DFT results

Calculations on the Nb-Ta-Cr compound NbTaCr [No. 74] with hybrid DFT (HSE06) yield a frequency of the lowest Γ-point optical mode (negative values denote imaginary frequencies) of 99.81 cm^-1.
Calculations on MgCd₂WO₆ (magnesium cadmium tungsten oxide) [No. 146] (cell parameters taken from MgZn₂WO₆) with PET-OMat-S (machine-learned potential) yield a frequency of the lowest Γ-point optical mode (negative values denote imaginary frequencies) of 39.75 cm^-1.
With DFT (PBEsol), we obtain for Cd₃HgZn₂Te₆ (cadmium mercury zinc telluride) [No. 156] (P = 1.5 GPa) a frequency of the lowest Γ-point optical mode (negative values denote imaginary frequencies) of 15.79 cm^-1.
Calculations on ZrRuCl6 [P31m] with vdW-DF2 yield a frequency of the lowest Γ-point optical mode (negative values denote imaginary frequencies) of 51.30 cm^-1.
Calculations on AgBrCl₃RbTl₂ [No. 6] (cell parameters taken from RbKTl₂BrCl₃) with DFT (r2SCAN) yield a frequency of the lowest Γ-point optical mode (negative values denote imaginary frequencies) of 17.69 cm^-1, an average ε_∞ of 3.292 and an orientationally averaged refractive index in the long-wavelength limit of 1.815.
With DFT (r2SCAN), we obtain for Ba₂Cu₂Cd₂S₅ (barium copper cadmium sulfide) [No. 12] (-1% [001] uniaxial strain) a frequency of the lowest Γ-point optical mode (negative values denote imaginary frequencies) of 41.68 cm^-1, an average ε_∞ of 6.218 and an orientationally averaged refractive index in the long-wavelength limit of 2.494.
With DFT (PBEsol), we obtain for Sc₂ZrN₃ (scandium zirconium nitride) [No. 71] (-0.5% [010] uniaxial strain) a frequency of the lowest Γ-point optical mode (negative values denote imaginary frequencies) of 218.2 cm^-1.
With DFT (PBEsol), we obtain for Ba₂OP₂Sr₂ [No. 139] a frequency of the lowest Γ-point optical mode (negative values denote imaginary frequencies) of 45.95 cm^-1.
With WC, we obtain for AlHKSb [No. 160] a frequency of the lowest Γ-point optical mode (negative values denote imaginary frequencies) of 85.24 cm^-1.
Calculations on LaGaOS2 [Pca21] with SevenNet-l3i5 (machine-learned potential) yield a frequency of the lowest Γ-point optical mode (negative values denote imaginary frequencies) of 48.20 cm^-1.
Calculations on the Hf-Pd-Ag compound Hf₂Pd₃Ag [No. 99] (+0.5% [001] uniaxial strain) with hybrid DFT (HSE06) yield a frequency of the lowest Γ-point optical mode (negative values denote imaginary frequencies) of 76.79 cm^-1.
Calculations on chalcopyrite silver aluminium diselenide (+2% [001] uniaxial strain) with DFT (PBEsol) yield a frequency of the lowest Γ-point optical mode (negative values denote imaginary frequencies) of 27.08 cm^-1.
Calculations on Li3ScBi2 [P-3m1] with DFT (PBEsol) yield a frequency of the lowest Γ-point optical mode (negative values denote imaginary frequencies) of 70.09 cm^-1.
Calculations on chalcopyrite copper thiogallate [No. 122] (-2% [110] uniaxial strain) with DFT (PBEsol) yield a frequency of the lowest Γ-point optical mode (negative values denote imaginary frequencies) of 83.54 cm^-1.
With DFT (PBEsol), we obtain for AsCo₂O₂Sb [No. 4] a frequency of the lowest Γ-point optical mode (negative values denote imaginary frequencies) of 124.8 cm^-1.
Calculations on the Zr-Cu-Cd compound ZrCu₂Cd [No. 225] (cell parameters taken from ZrCu₂Ga) with DFT (PBEsol) yield a frequency of the lowest Γ-point optical mode (negative values denote imaginary frequencies) of 161.3 cm^-1.
Calculations on the Hf-Nb-Cr compound HfNbCr₄ [No. 216] with MACE-MPA-0 (machine-learned potential) yield a frequency of the lowest Γ-point optical mode (negative values denote imaginary frequencies) of 138.8 cm^-1.
With hybrid DFT (HSE06), we obtain for BaBiO₆SrV [No. 146] a frequency of the lowest Γ-point optical mode (negative values denote imaginary frequencies) of 96.13 cm^-1.
Calculations on Pb2MnI6 [P-31m] with r2SCAN+rVV10 yield a frequency of the lowest Γ-point optical mode (negative values denote imaginary frequencies) of 13.26 cm^-1.
With DFT (r2SCAN), we obtain for Al₂InN₂P [No. 156] a frequency of the lowest Γ-point optical mode (negative values denote imaginary frequencies) of 88.33 cm^-1.
Calculations on MgHgZn2Te4 [P3m1] (-3% biaxial strain in the (0001) plane, other dimensions held) with hybrid DFT (HSE06) yield a frequency of the lowest Γ-point optical mode (negative values denote imaginary frequencies) of 23.44 cm^-1.
With MACE-MPA-0 (machine-learned potential), we obtain for the V-Ru-Cu compound VRuCu₂ [No. 123] a frequency of the lowest Γ-point optical mode (negative values denote imaginary frequencies) of 114.4 cm^-1.
With rev-vdW-DF2, we obtain for N (elemental nitrogen) [No. 194] (+4.5% [11-20] uniaxial strain) a frequency of the lowest Γ-point optical mode (negative values denote imaginary frequencies) of -50.87 cm^-1.
Calculations on Cs₂AuBr (cesium gold bromide) [No. 225] with DFT (PBEsol) yield a frequency of the lowest Γ-point optical mode (negative values denote imaginary frequencies) of 46.60 cm^-1, an average ε_∞ of 4.060, an orientationally averaged refractive index in the long-wavelength limit of 2.015 and a birefringence (n_e − n_o) of 0.000.